a Si dangling bond (backed by two O and one Si) near the interface of SiO2 on Si0.75Ge0.25(110) strained to Si (1.4 Å into the amorphous SiO2 from interface 1, total charge +1, reaction: Si-H + H in a bond of the channel → bare Si + H2) was studied in r2SCAN + transition-state theory with a kT/h prefactor (remark: one path at one site in one model; the same calculation in HSE06 missed its lab check), where its log₁₀ of the forward reaction rate (s⁻¹) including zero-point energy at 125 °C equals -2.8, its log₁₀ of the forward reaction rate (s⁻¹) including zero-point energy at 400 °C equals 3.8, its log10 of the ZPE-corrected reverse rate constant in s⁻¹ at 125 °C equals -0.3 and its log10 of the ZPE-corrected reverse rate constant in s⁻¹ at 400 °C equals 5.3.

Within LC-ωPBE + transition-state theory with a kT/h prefactor, threefold-coordinated Si atom bonded to two Si and one O, close to the interface of Hf0.5Zr0.5O2/SiO2 on Si(001) (0.6 Å into the Si from interface 1, the upper (001) face of Si against SiO2, total charge 0, reaction: Si• + H2 → Si-H + H) (remark: one path at one site in one model; the released atom ends up bonded, not free; the same calculation in HSE06 missed its lab check) is found to have a log₁₀ of the forward reaction rate (s⁻¹) including zero-point energy at 125 °C of 0.4, a log₁₀ of the forward reaction rate (s⁻¹) including zero-point energy at 400 °C of 5.7, a log10 of the ZPE-corrected reverse rate constant in s⁻¹ at 125 °C of 3.4 and a log10 of the ZPE-corrected reverse rate constant in s⁻¹ at 400 °C of 7.5.

Within r2SCAN + transition-state theory with a kT/h prefactor, a Ge dangling bond (backed by three Ge) near the interface of GeO2 on Ge(001) (1.5 Å into the Ge from interface 2, total charge +1, reaction: Ge-H + H in a bond of the channel → bare Ge + H2) (remark: one path at one site in one model; the reactants have a lower arrangement; not checked against measurements) is found to have a log₁₀ of the forward reaction rate (s⁻¹) including zero-point energy at 125 °C of 3.5 and a log₁₀ of the forward reaction rate (s⁻¹) including zero-point energy at 400 °C of 7.6.

host Hf-O bond close to the interface of an amorphous HfO2 film on amorphous InGa3Zn2O8 (3.0 Å into the amorphous HfO2 from interface 1, total charge 0, reaction: Hf-O + H2O → Hf-OH + H-O) was studied in RPBE + transition-state theory with a kT/h prefactor (remark: one path at one site in one model; a route with other bond changes is lower; may include a change elsewhere in the stack; the reactants have a lower arrangement; not checked against measurements), where its log₁₀ of the forward reaction rate (s⁻¹) including zero-point energy at 125 °C equals -3.2 and its log₁₀ of the forward reaction rate (s⁻¹) including zero-point energy at 400 °C equals 3.6.

Within HISS + transition-state theory with a kT/h prefactor, host O atom near the interface of a-HfO2 on a-In2O3 (0.6 Å into the amorphous In2O3 from interface 1, total charge +1, reaction: O-H → H on another O, sought towards the channel's middle) (remark: one path at one site in one model; not checked against measurements) is found to have a log₁₀ of the forward reaction rate (s⁻¹) including zero-point energy at 125 °C of 7.9, a log₁₀ of the forward reaction rate (s⁻¹) including zero-point energy at 400 °C of 10.2, a log10 of the ZPE-corrected reverse rate constant in s⁻¹ at 125 °C of 6.0 and a log10 of the ZPE-corrected reverse rate constant in s⁻¹ at 400 °C of 9.1.

Within HSE06 + transition-state theory with a kT/h prefactor, a Si dangling bond (backed by three Si) near the interface of Al2O3 on Si(001) (0.5 Å into the Si from interface 2, the lower (001) face of Si against Al2O3, total charge +1, reaction: Si-H + H in a bond of the channel → bare Si + H2) (remark: one path at one site in one model; this method missed its lab check) is found to have a log₁₀ of the forward reaction rate (s⁻¹) including zero-point energy at 125 °C of 3.2, a log₁₀ of the forward reaction rate (s⁻¹) including zero-point energy at 400 °C of 7.4, a log10 of the ZPE-corrected reverse rate constant in s⁻¹ at 125 °C of 6.5 and a log10 of the ZPE-corrected reverse rate constant in s⁻¹ at 400 °C of 9.4.

a regular O atom near the interface of amorphous HfO2 on amorphous InGaZn4O7 (2.9 Å into the amorphous InGaZn4O7 from interface 2, total charge +1, reaction: O-H → H on another O, sought towards the channel's middle) was studied in HISS + transition-state theory with a kT/h prefactor (remark: one path at one site in one model; the reactants have a lower arrangement; not checked against measurements), where its log₁₀ of the forward reaction rate (s⁻¹) including zero-point energy at 125 °C equals 9.1 and its log₁₀ of the forward reaction rate (s⁻¹) including zero-point energy at 400 °C equals 10.9.

Within HISS + transition-state theory with a kT/h prefactor, O vacancy in the vicinity of the a-InGaZnO4/a-SiO2 interface (model no. 2) (3.4 Å into the amorphous InGaZnO4 from interface 2, total charge +1, reaction: H in the O vacancy → the vacancy + H on a nearby anion) (remark: one path at one site in one model; an end point may not be fully relaxed; not checked against measurements) is found to have a log₁₀ of the forward reaction rate (s⁻¹) including zero-point energy at 125 °C of -7.2, a log₁₀ of the forward reaction rate (s⁻¹) including zero-point energy at 400 °C of 1.2, a log10 of the ZPE-corrected reverse rate constant in s⁻¹ at 125 °C of -3.4 and a log10 of the ZPE-corrected reverse rate constant in s⁻¹ at 400 °C of 3.5.